[HSE06 on r2SCAN+rVV10 geometries] zinc blende Al0.83Sc0.17N with Gd on 12.5% of the cation sites, stress-free, one quasi-random Al34Sc8Gd6N48 cell (remark: this method missed its lab check; 4f levels left out): calculated bandgap energy (counting any defect levels) = 3.89 eV
[LDA] Y/Ta co-doped tetragonal Hf0.5Zr0.5O2 (P42/nmc) with 6.25% Y and 6.25% Ta on the cation sites, epitaxially strained to the (001) plane of the polar phase at 0% biaxial strain, in its own lowest-energy orientation, single Hf14Zr14Y2Ta2O64 SQS (remark: not checked against measurements): calculated bandgap energy (counting any defect levels) = 3.82 eV
[HSE06 on r2SCAN+rVV10 geometries] layered hexagonal phase of GaN containing calcium at 16.7% and zirconium at 16.7% of the cation sites, constrained to stay flat, fully relaxed, single Ga32Ca8Zr8N48 SQS (remark: this method missed its lab check): calculated bandgap energy (counting any defect levels) = 2.25 eV
[HSE06 on r2SCAN+rVV10 geometries] antipolar orthorhombic (Pbca) HfO2 with Zr on 25% of the cation sites, with the dopants filling adjacent cation planes in turn, normal to the polar phase's c axis, supercell of Hf24Zr8O64, σij = 0 for all components: calculated bandgap energy (counting any defect levels) = 5.72 eV
[HSE06 on r2SCAN+rVV10 geometries] antipolar orthorhombic (Pbca) Hf0.5Zr0.5O2 with Y on 6.25% of the cation sites and compensating vacancies on 1.56% of the O sites, clamped to the polar phase's (001) plane at +3% biaxial strain, in its own lowest orientation, one quasi-random Hf15Zr15Y2O63 cell (remark: not checked against measurements): calculated bandgap energy (counting any defect levels) = 5.08 eV
[HSE06 on r2SCAN+rVV10 geometries] rutile-type TiO2 with 4 Ga and 4 Sb substituted on the Ti sublattice per 8-formula-unit cell, energetically most favorable arrangement found, stress-free cell (P-421m) (remark: not checked against measurements): calculated bandgap energy = 3.05 eV
[HSE06 on r2SCAN+rVV10 geometries] layered hexagonal phase of GaN containing calcium at 8.33% and zirconium at 8.33% of the cation sites, constrained to stay flat, fully relaxed, single Ga40Ca4Zr4N48 SQS (remark: this method missed its lab check): calculated bandgap energy (counting any defect levels) = 2.40 eV
[HSE06 on r2SCAN+rVV10 geometries] Pca2₁ ZrO2 with 6.25% Mg on cation sites, compensated by vacancies on 3.12% of O sites, (001) epitaxial film, 0% biaxial strain, alloy modeled by one Zr30Mg2O62 SQS (remark: not checked against measurements; the polar phase is strongly distorted): calculated bandgap energy (counting any defect levels) = 5.39 eV
[DD-PBE0 on r2SCAN+rVV10 geometries] Ruddlesden-Popper Ca3Hf2O7, (001) film at +2% biaxial strain, space group Cmc21 (remark: not checked against measurements): calculated bandgap energy = 6.68 eV
[r2SCAN+rVV10] polar orthorhombic (Pca21) HfO2 with Y on 12.5% of the cation sites and compensating vacancies on 3.12% of the O sites, with the dopants filling adjacent cation planes in turn, normal to the polar phase's a axis, stress-free, Hf28Y4O62 cell (remark: not checked against measurements): calculated bandgap energy (counting any defect levels) = 4.42 eV
[DD-PBE0 on r2SCAN+rVV10 geometries] Zr-doped rutile TiO2 (1 Zr replacing Ti in 8 formula units), (101) film coherently strained to MoO2, space group P1 (remark: not checked against measurements; for one orientation of the dopants): calculated bandgap energy = 3.44 eV
[HSE06] tetragonal (P42/nmc) ZrO2 co-doped with La on 3.12% and Gd on 3.12% of the cation sites, with compensating vacancies on 1.56% of the O sites, fully relaxed, single Zr30LaGdO63 SQS (remark: not checked against measurements; 4f levels left out): calculated bandgap energy (counting any defect levels) = 5.67 eV